* wurtzite zinc oxide, oxygen monovacancy complexed with lithium at the zinc position, charge 0, spin 1/2, about Cs symmetry, nucleus: O with 4 Zn at 1.95 to 1.99 Å, 1.95 Å from the atom with the most spin, mean of 2 alike: HSE (remark: this charge is never the stable one) local p-channel spin population (PAW-sphere projection) 0.018 electrons
* In-Ga-Zn oxide (amorphous, 2:3:1 metal atomic ratio), In atom (bonded to 6 O; 2.86 Å from the defect) at an O vacancy (charge 0; the missing O was bonded to 1 In and 2 Ga; nearest metals In at 1.6 Å, Ga at 1.8 Å, Ga at 2.1 Å, In at 2.9 Å and In at 3.6 Å): r²SCAN (remark: such values missed their lab check, which had only other elements; a learned potential made the glass; the sign means little, as η is near 1) indium-115 quadrupolar coupling C_Q -56 MHz, EFG tensor asymmetry 0.99
* monoclinic zirconia (space group P2_1/c), cobalt at the zirconium position, charge -2, spin 3/2, about C1 symmetry, nucleus: Zr with 7 O at 1.97 to 2.34 Å, 3.85 Å from the atom with the most spin: HSE (remark: hardly checked against measurements for such a metal; the isotropic part is numerically unsure by about 3 MHz; the isotropic part lacks core polarization) smallest-magnitude principal value of the ⁹¹Zr hyperfine tensor -1.68 MHz, zirconium-91 principal hyperfine coupling (intermediate in magnitude) -1.84 MHz, largest-magnitude principal value of the ⁹¹Zr hyperfine tensor -2.50 MHz
* α-alumina (space group R-3c), niobium at the aluminum position, charge 0, spin 1, about C3 symmetry, nucleus: O with 3 Al at 1.84 to 2.01 Å and 1 Nb at 2.12 Å, 2.12 Å from the atom with the most spin, mean of 3 alike: HSE isotropic ¹⁷O hyperfine constant A_iso -1.04 MHz, A_dip(¹⁷O) (A∥ = A_iso + 2A_dip) -1.29 MHz, ¹⁷O quadrupole coupling constant 2.64 MHz, asymmetry parameter of the electric-field-gradient (EFG) tensor 0.50, site spin magnetisation (Voronoi-cell integration) 0.045 electrons, local p-channel spin population (PAW-sphere projection) 0.007 electrons